First-principles data

Formula, Symmetry, Case, Method, Phonon-limited resistivity at 300 K [μΩ cm]
CoNiCuAl3, #156, (11-20)-plane biaxial strain: -1.6%, r²SCAN, 8.0
NbWRuC3, #38, -, r²SCAN, 49.6
Ba2CuAg, #160, -, r²SCAN, 29.4
HfTi2AlC4, #47, -, GGA-PBEsol, 22.3